Calculated properties

crystal; symmetry; case; theory; calculated bandgap energy [eV]
BaPbF6; R-3m; on the lattice of BaSnF6; hybrid DFT (HSE06); 5.41